[r2SCAN] CaLa2Se4 in I-42d: net magnetic moment μ = 0.00 μ_B/atom
[HSE06] Ga4SbP3 in Amm2: calculated minimum direct band gap = 0.86 eV, calculated band gap including spin-orbit coupling = 0.79 eV